Computed values

formula	case	method	remark	effective CN in cation plane 7, counted from the surface toward which the polarization points	effective CN in cation plane 8, counted from the surface toward which the polarization points	effective CN in cation plane 9, counted from the surface toward which the polarization points	effective CN in cation plane 10, counted from the surface toward which the polarization points
free-standing (101) slab of polar orthorhombic (Pca21) Hf0.5Zr0.5O2 with 10 cation layers	polar axis along c, alternating Hf and Zr planes, clean surfaces	r2SCAN+rVV10	not checked against measurements	6.4	6.4	6.1	4.8